reaction Mo(PhMe)2(g) + 28/3 O3(g) → Mo(s) + 14 CO2(g) + 8 H2(g); RPBE//rev-vdW-DF2 (remark: this method missed its lab check, putting depositions too far uphill); ΔE_elec of reaction: -68.86 eV; reaction Gibbs energy at 200 °C with all gaseous species at partial pressures of 1 bar: -76.93 eV; reaction Gibbs energy at 300 °C with all gaseous species at partial pressures of 1 bar: -78.41 eV; reaction Gibbs energy at 400 °C with all gaseous species at partial pressures of 1 bar: -79.89 eV
a free-standing (100) film of 8 cation layers cut from tetragonal (P42/nmc) Hf0.5Zr0.5O2, indexed on a 3.6 × 3.6 × 5.2 Å cell, Hf and Zr in alternate planes, with 2 × (O replaced by 2 F) on each face per 37 Å² cell; PBEsol on r2SCAN+rVV10 geometries (remark: not checked against measurements; it may have no barrier to the lower form; only metastable); E_surf (mean of both faces, relative to the crystal and free HF and H2O at 0 K): -0.39 J m-2; relative energy (references: monoclinic P21/c bulk, free HF and free H2O, 0 K): -6.0 meV per cation; absolute electrostatic potential energy difference between the vacuum regions on either side of the slab: 0.00 eV
Ta/TiN(111) (Ti-terminated, clean), single adatom; rev-vdW-DF2 (remark: the same calculation in r2SCAN+rVV10 missed its lab check on barriers); minimum activation energy for surface diffusion by hopping: 0.217 eV
anatase-phase TiO2(101) slab, bare at the start, after O → 2 Br replacement at 3.4 O sites per nm², reaction O(surface) + Br2(g) → 2 Br(surface) + 1/2 O2(g), 1.16 nm² surface cell; rev-vdW-DF2//r2SCAN+rVV10 (remark: not checked against measurements); mean ΔE_rxn from zero up to this coverage: 0.78 eV
gas-phase dissociative ionization e⁻ + Zr(NEtMe)2 → Zr(NEtMe) + NEtMe⁺ (rearranged) + 2 e⁻; B2GP-PLYP-D3(BJ)//ωB97X-D3(BJ) (remark: not checked against measurements; a ground state's spin is unsure); thermochemical threshold E_th(0 K): 9.07 eV
fifth intermediate in the aqueous cleavage of the Si-N bond of Si(OSiH3)(NH2)2-NHSiH3 (a cluster model of silicon oxynitride) by acid hydrolysis with H3O⁺, 3 further explicit waters, etchant at 1 mol/L, associative path; at this point: adduct; ωB97M-V/SMD//B3LYP-D4; Si-N Wiberg bond order (bond to the leaving group): 0.45; partial charge on the central Si from IAO population analysis: 1.77 e; q_IAO(leaving N): -0.93 e
pair of neutral Si and Os atoms in vacuum, lowest-energy state found, zero impact parameter, as a function of c.m. collision energy; scalar-relativistic Hartree-Fock (remark: not checked against measurements; lacks spin-orbit coupling, which matters here); distance of closest approach at 1 eV: 1.823 Å; distance of closest approach at 3 eV: 1.721 Å; distance of closest approach at 10 eV: 1.534 Å; distance of closest approach at 30 eV: 1.311 Å; distance of closest approach at 100 eV: 1.041 Å; distance of closest approach at 300 eV: 0.804 Å
aqueous cleavage of the Si-Si bond of Si(SiH3)(CH3)(OH)-SiH3 (a cluster model of silicon with carbon) by water, +3 explicit H2O, pure H2O, direct, no adduct; ωB97M-V/SMD//B3LYP-D4 (remark: this method missed its lab check); in vacuo electronic energy contribution to the free energy of activation at 25 °C: 122.5 kJ/mol; continuum solvation component of the Gibbs free energy barrier at 25 °C: -66.0 kJ/mol; ZPE part of the Gibbs barrier (25 °C): 3.8 kJ/mol; thermal enthalpy contribution to the Gibbs free energy of activation at 25 °C: -2.2 kJ/mol; entropic barrier −TΔS‡ at 25 °C: 47.9 kJ/mol
H2S on clean β-Si3N4(10-10), 0.76 intact molecules per nm²; rev-vdW-DF2//r2SCAN+rVV10 (remark: not checked against measurements); adsorption energy E_ads (negative = exothermic): -1.09 eV
an isolated pair of neutral K and Br atoms, lowest electronic state found, spin-unrestricted; scalar-relativistic r2SCAN; net number of unpaired spins at a separation of 0.2 Å: 0.00; net number of unpaired spins at a separation of 0.25 Å: 0.00; net number of unpaired spins at a separation of 0.3 Å: 0.00; net number of unpaired spins at a separation of 0.35 Å: 0.00; net number of unpaired spins at a separation of 0.4 Å: 0.00; net number of unpaired spins at a separation of 0.45 Å: 2
gaseous TaClBr, name: bromochlorotantalum; ωB97X-D3(BJ) (remark: a ground state's spin is unsure); zero-point vibrational energy: 0.043 eV
amorphous In-Zn-O with In:Zn = 5:1, In atom (with a share of the trapped electrons; neighbours O at 2.12, 2.16 and 2.19 Å; nearest metal Zn at 2.78 Å; 2.99 Å from the defect) at interstitial H (charge -1; as a hydroxyl; nearest metals Zn at 2.5 Å, In at 2.6 Å, In at 2.8 Å, In at 2.9 Å and In at 2.9 Å); r2SCAN ΔSCF (remark: not checked against measurements; a learned potential made the glass; it may ionize in a larger cell; metals trap two of the electrons, and in HSE06 such forms are almost never as stable as charge +1; includes a lasting rearrangement of the glass; without the cell's charged background, about 0.2 eV higher per unit of positive charge); In 3d core-level binding energy shift relative to the In average in the defect-free film: -0.57 eV